Calculated properties

- amorphous In-Ga-Zn-O (In:Ga:Zn = 5:1:3), O atom (bonded to 1 In and 3 Zn; 3.15 Å from the defect) at an O vacancy (charge 0; the missing O was bonded to 2 In and 2 Zn; nearest metals Zn at 1.5 Å, In at 1.9 Å, In at 2.0 Å, Zn at 2.9 Å and Zn at 3.5 Å): LAK on r2SCAN geometries (remark: such values missed their lab check; a learned potential made the glass; the structure isn't a minimum in HSE06) C_Q(¹⁷O) -0.90 MHz
- monoclinic hafnia, nearest-neighbor C_{O}–Y_{Hf} pair, charge 0, spin 1/2, on the O site with 3 Hf at a mean 2.08 Å, about C1 symmetry, nucleus: O with 1 C at 1.47 Å and 3 Hf at 2.22 Å, 1.47 Å from the atom with the most spin: DD-PBE0 on HSE06 geometries ¹⁷O isotropic hyperfine coupling constant -8.88 MHz, uniaxial hyperfine constant b of the oxygen-17 nucleus (A∥ = a + 2b) -11.2 MHz, ¹⁷O quadrupole coupling constant -7.42 MHz, atomic spin population (Voronoi partitioning) 0.067 electrons
- α-cristobalite SiO2(101) with 4.9 single silanols per nm², band of the symmetric C-H stretch of CH2 bonded to C and N (mixed with the symmetric C-H stretch of CH3 bonded to N; the lower in wavenumber of 2 such; one mode per cell) at the reacting site after the step O-H* + Hf(NEtMe)4 → O-Hf(NEtMe)3* + HNEtMe, 1.6 nm² cell: rev-vdW-DF2 (remark: such values missed their lab check in r2SCAN+rVV10; the product may have lower forms) wave number (harmonic) 2835 cm^-1
- H atom in an interstitial position near the boundary between orthorhombic HfO2(100) and amorphous SiO2, within amorphous SiO2, 1.8 Å off interface 1, attached to 1 O in charge state q = +1, to 1 Si in charge state q = -1: HSE06 (remark: one site in one model; the H stays a proton, with its electrons on the stack's own atoms) total spin magnetization in charge state 0 1 Bohr magnetons, H–O bond length, the shortest bond of the H atom, in charge state 0 0.970 Å, IAO charge of the H atom, charge state 0 0.41 e, maximum on-site spin moment from Hirshfeld partitioning, on Hf, charge state 0 0.46 Bohr magnetons
- wurtzite aluminum nitride, nearest-neighbor Si_{Al}–V_{N} pair, charge -1, spin 1/2, about Cs symmetry, nucleus: Al with 4 N at 1.86 to 1.90 Å, 5.24 Å from the atom with the most spin, mean of 2 alike: HSE06 (remark: the isotropic part lacks core polarization) smallest-magnitude principal component of A(²⁷Al) 26.5 MHz, principal ²⁷Al hyperfine coupling of second-largest magnitude 26.7 MHz, largest-magnitude principal value of the ²⁷Al hyperfine tensor 31.8 MHz
- single indium adatom at the B-type step edge, with its triangular microfacet, on zinc (0001): transition-state theory on RPBE with r2SCAN+rVV10's prefactor (remark: the same calculation in r2SCAN+rVV10 missed its lab check on barriers) downhill hop rate across the step edge, per path, 25 °C 1.8e+09 s⁻¹, downhill hop rate across the step edge, per path, 100 °C 6.1e+09 s⁻¹, downhill hop rate across the step edge, per path, 250 °C 2.4e+10 s⁻¹
- cubic Mg3CdTe4 (P-43m), Si_{i} defect, ordered alloy: HSE06 (remark: a lower state may be missing; spin-orbit coupling matters here, and is left out; a charge may not be stable; the host's gap may be too narrow; this method missed its lab check) (2−/1−) double acceptor level above the valence band 2.68 eV, (2−/1−) double acceptor level below the conduction band 0.07 eV
- gaseous GaH2Ph, name: dihydrido(phenyl)gallium: G0W0@ωB97X-D3(BJ)//ωB97X-D3(BJ) electron binding energy of occupied level 1, numbered downward from the highest with degenerate levels taken together 9.3 eV
- monoclinic gallium(III) oxide, nearest-neighbor Al_{Ga}–Li_{Ga} pair, charge -1, spin 1/2, on the Ga site with 4 O at a mean 1.84 Å and the Ga site with 6 O at a mean 2.00 Å, about C1 symmetry, nucleus: Ga with 6 O at 1.84 to 2.15 Å, 4.28 Å from the atom with the most spin: r2SCAN on HSE06 geometries ⁶⁹Ga quadrupole coupling constant -26.6 MHz, atomic spin population (Voronoi partitioning) 0.000 electrons
- H in place of one Si atom 2.1 Å below the Ru/Si-terminated CsCl-type RuSi(110) surface, H sits at the side of the vacancy, whose formation is included: rev-vdW-DF2 (remark: this method missed its lab check on pure metals) E_sub(H_Si), references ½ H2 gas and solid Si 1.97 eV, segregation energy E_seg with respect to the same type of site at a depth of 4.2 Å (negative if this site is favoured) 0.14 eV
- CH3CH(CH3)OH adsorbed on Ru(0001) precovered with 1.3 dmbd per nm², 1.59 nm² cell, dmbd: 2,3-dimethylbutadiene: rev-vdW-DF2 minimum adsorbate–surface O–Ru distance 2.29 Å, longest C-C bond length in the adsorbate 1.52 Å, carbon–oxygen bond length in the adsorbate 1.47 Å
- bare C54-TiSi2(001), surface Ti atom (bonded to 7 Si, and to N of the adsorbate; 0.1 Å below the adsorbate-free surface's top heavy atom) beside intact adsorbed NH, coverage 0.64 per nm²: r2SCAN on r2SCAN+rVV10 geometries (remark: the thin slab distorts; the surface is metastable, as it has a lower form) net Bader charge of the titanium atom in the ground state 1.22 e, net Bader charge of the core-ionized titanium atom, core-hole charge included 0.82 e